First-principles data

melt-quenched amorphous InGaZnO<sub>4</sub> (quench rate 3 K/ps), Ga atom (bonded to 4 O; 3.61 Å from the defect) at an O vacancy holding two H (charge 0; as two H on metals; the missing O was bonded to 1 In, 1 Ga and 1 Zn; nearest metals Zn at 2.1 Å, In at 2.1 Å, Zn at 2.7 Å, Ga at 3.0 Å and Ga at 3.1 Å) by HSE06 on r2SCAN geometries (remark: such values missed their lab check; a learned potential made the glass) -> C_Q (e²qQ/h) of ⁷¹Ga 24.3 MHz